Calculated properties

Within Boltzmann equation in PET-MAD, on a structure that the potential relaxed and DFT didn't, CuIn7Se10 [P1] (temperature: 300) is found to have a mean lattice thermal conductivity at 300 K by the Boltzmann equation in a learned potential of 1.20 W/(m K), a lattice thermal conductivity in its best direction at 300 K by the Boltzmann equation in a learned potential of 1.44 W/(m K), a lattice thermal conductivity in its worst direction at 300 K by the Boltzmann equation in a learned potential of 0.96 W/(m K), a ratio of the best direction's lattice thermal conductivity to the worst's at 300 K by the Boltzmann equation in a learned potential of 1.50, a mean lattice thermal conductivity with one isotope of each element at 300 K by the Boltzmann equation in a learned potential of 1.20 W/(m K) and a mean width of the phonons, as a share of their frequency, at 300 K by the Boltzmann equation in a learned potential of 2.17 %.
Within Boltzmann equation in PET-MAD, on a structure that the potential relaxed and DFT didn't, Ge2Te3 [R-3] (temperature: 300) is found to have a mean lattice thermal conductivity at 300 K by the Boltzmann equation in a learned potential of 0.96 W/(m K), a lattice thermal conductivity in its best direction at 300 K by the Boltzmann equation in a learned potential of 1.29 W/(m K), a lattice thermal conductivity in its worst direction at 300 K by the Boltzmann equation in a learned potential of 0.30 W/(m K), a ratio of the best direction's lattice thermal conductivity to the worst's at 300 K by the Boltzmann equation in a learned potential of 4.24, a mean lattice thermal conductivity with one isotope of each element at 300 K by the Boltzmann equation in a learned potential of 0.98 W/(m K) and a mean width of the phonons, as a share of their frequency, at 300 K by the Boltzmann equation in a learned potential of 1.79 %.
Within Boltzmann equation in PET-MAD, on a structure that the potential relaxed and DFT didn't, CuBe6AlSe8 [P-42m] (temperature: 300) is found to have a mean lattice thermal conductivity at 300 K by the Boltzmann equation in a learned potential of 16.08 W/(m K), a lattice thermal conductivity in its best direction at 300 K by the Boltzmann equation in a learned potential of 17.45 W/(m K), a lattice thermal conductivity in its worst direction at 300 K by the Boltzmann equation in a learned potential of 13.32 W/(m K), a ratio of the best direction's lattice thermal conductivity to the worst's at 300 K by the Boltzmann equation in a learned potential of 1.31, a mean lattice thermal conductivity with one isotope of each element at 300 K by the Boltzmann equation in a learned potential of 17.68 W/(m K) and a mean width of the phonons, as a share of their frequency, at 300 K by the Boltzmann equation in a learned potential of 0.56 %.
Sn8Ge [P1] (temperature: 300) was studied in Boltzmann equation in PET-MAD, on a structure that the potential relaxed and DFT didn't, where its mean lattice thermal conductivity at 300 K by the Boltzmann equation in a learned potential equals 6.83 W/(m K), its lattice thermal conductivity in its best direction at 300 K by the Boltzmann equation in a learned potential equals 6.97 W/(m K), its lattice thermal conductivity in its worst direction at 300 K by the Boltzmann equation in a learned potential equals 6.63 W/(m K), its ratio of the best direction's lattice thermal conductivity to the worst's at 300 K by the Boltzmann equation in a learned potential equals 1.05, its mean lattice thermal conductivity with one isotope of each element at 300 K by the Boltzmann equation in a learned potential equals 6.97 W/(m K) and its mean width of the phonons, as a share of their frequency, at 300 K by the Boltzmann equation in a learned potential equals 0.93 %.
BaCu6O4 [P21/c] (temperature: 300) was studied in Boltzmann equation in PET-MAD, on a structure that the potential relaxed and DFT didn't, where its mean lattice thermal conductivity at 300 K by the Boltzmann equation in a learned potential equals 0.83 W/(m K), its lattice thermal conductivity in its best direction at 300 K by the Boltzmann equation in a learned potential equals 0.92 W/(m K), its lattice thermal conductivity in its worst direction at 300 K by the Boltzmann equation in a learned potential equals 0.71 W/(m K), its ratio of the best direction's lattice thermal conductivity to the worst's at 300 K by the Boltzmann equation in a learned potential equals 1.29, its mean lattice thermal conductivity with one isotope of each element at 300 K by the Boltzmann equation in a learned potential equals 0.83 W/(m K) and its mean width of the phonons, as a share of their frequency, at 300 K by the Boltzmann equation in a learned potential equals 3.71 %.
Cu2GaAlSe4 [I-4] (temperature: 300) was studied in Boltzmann equation in PET-MAD, on a structure that the potential relaxed and DFT didn't, where its mean lattice thermal conductivity at 300 K by the Boltzmann equation in a learned potential equals 5.33 W/(m K), its lattice thermal conductivity in its best direction at 300 K by the Boltzmann equation in a learned potential equals 5.68 W/(m K), its lattice thermal conductivity in its worst direction at 300 K by the Boltzmann equation in a learned potential equals 5.16 W/(m K), its ratio of the best direction's lattice thermal conductivity to the worst's at 300 K by the Boltzmann equation in a learned potential equals 1.10, its mean lattice thermal conductivity with one isotope of each element at 300 K by the Boltzmann equation in a learned potential equals 5.37 W/(m K) and its mean width of the phonons, as a share of their frequency, at 300 K by the Boltzmann equation in a learned potential equals 2.03 %.
CuRhO2 [R-3m] (temperature: 300) was studied in Boltzmann equation in PET-MAD, on a structure that the potential relaxed and DFT didn't, where its mean lattice thermal conductivity at 300 K by the Boltzmann equation in a learned potential equals 45.91 W/(m K), its lattice thermal conductivity in its best direction at 300 K by the Boltzmann equation in a learned potential equals 47.41 W/(m K), its lattice thermal conductivity in its worst direction at 300 K by the Boltzmann equation in a learned potential equals 45.16 W/(m K), its ratio of the best direction's lattice thermal conductivity to the worst's at 300 K by the Boltzmann equation in a learned potential equals 1.05, its mean lattice thermal conductivity with one isotope of each element at 300 K by the Boltzmann equation in a learned potential equals 46.83 W/(m K) and its mean width of the phonons, as a share of their frequency, at 300 K by the Boltzmann equation in a learned potential equals 3.00 %.
Within Boltzmann equation in PET-MAD, on a structure that the potential relaxed and DFT didn't, Pt3SnO8 [R-3m] (temperature: 300) is found to have a mean lattice thermal conductivity at 300 K by the Boltzmann equation in a learned potential of 47.09 W/(m K), a lattice thermal conductivity in its best direction at 300 K by the Boltzmann equation in a learned potential of 49.09 W/(m K), a lattice thermal conductivity in its worst direction at 300 K by the Boltzmann equation in a learned potential of 43.07 W/(m K), a ratio of the best direction's lattice thermal conductivity to the worst's at 300 K by the Boltzmann equation in a learned potential of 1.14, a mean lattice thermal conductivity with one isotope of each element at 300 K by the Boltzmann equation in a learned potential of 49.01 W/(m K) and a mean width of the phonons, as a share of their frequency, at 300 K by the Boltzmann equation in a learned potential of 0.35 %.